AgGe2Te3 [Immm] by r²SCAN+rVV10 => cell volume per atom 25.2 A^3/atom
CdSSe4Zn4 [Imm2], sodium on the zinc site by the study of a defect (r²SCAN, against HSE06's band edges, with one trapped carrier's self-interaction removed) => ΔEf of the defect at midgap under optimal growth conditions for its formation 0.63 eV
wolframite-type MgWO4 [P2/c], (010) surface by HSE06, as a correction to r²SCAN+U => HSE06 electron affinity 3.17 eV, E_vac − E_VBM (HSE06) 8.03 eV
Ga4HgP4Se [R3m] by G0W0 with spin-orbit coupling => calculated electronic band gap 1.65 eV
YGe2 [Cmmm], dilute Bi solute by DFT (r2SCAN) => solution energy of Bi 0.03 eV, solution energy of Bi at the solubility limit 0.23 eV, lattice volume change per dissolved bismuth atom 11.8 Å3
Cs3SnTe3 [C2/c], (101) surface by r²SCAN+rVV10 => surface energy σ 0.34 J m⁻²
magnesium zinc selenide MgZn4Se5 [P3m1] by DD-r²SCANH with spin-orbit coupling => DD-r²SCANH direct–fundamental gap difference Eg,dir − Eg 0.00 eV
Cu2GeSTe3Zn [Cm], (010) surface plane by DFT (r2SCAN) (remark: on the ZnGeTeS side of (010), C next to Zn, H to Te) => r2SCAN dissociative adsorption energy of CH4 (adjacent fragments) 1.55 eV